formula	space group	theory	⟨ħω_LO⟩ [meV]
LiS<sub>2</sub>Sb	R-3, no. 148	r2SCAN	34
K<sub>2</sub>PtSe<sub>2</sub>	Immm, no. 71	r²SCAN+rVV10 and r²SCAN	19
CuS<sub>2</sub>Tm	Pnma, no. 62	r2SCAN	33
CaSb<sub>2</sub>SrZn	Cmc2<sub>1</sub>, no. 36	r²SCAN+rVV10 and r²SCAN	19
InK<sub>3</sub>P<sub>2</sub>	Ibam, no. 72	r²SCAN+rVV10 and r²SCAN	25
SSeW	P-3m1, no. 164	r²SCAN+rVV10 and r²SCAN	29
Ba<sub>2</sub>P<sub>2</sub>Zn	Ibam, no. 72	r²SCAN+rVV10 and r²SCAN	30
ordered RuAs<sub>0.5</sub>P<sub>1.5</sub>	Pm, no. 6	r2SCAN	44
γ-O<sub>7</sub>Si<sub>2</sub>Y<sub>2</sub>	-	r2SCAN	71
BaSr2S3	P-3m1	r²SCAN+rVV10 and r²SCAN	35
r-BN	R3m	r²SCAN+rVV10 and r²SCAN	178
ZnTe	F-43m	r²SCAN+rVV10 and r²SCAN	26
Mg<sub>2</sub>Sb<sub>2</sub>Sr	P-3m1, no. 164	r²SCAN+rVV10 and r²SCAN	25
ZrSe2	P63mc	r²SCAN+rVV10 and r²SCAN	27
O<sub>2</sub>STm<sub>2</sub>	P-3m1, no. 164	r2SCAN	58
spinel O<sub>4</sub>Rh<sub>2</sub>Zn	-	r2SCAN	62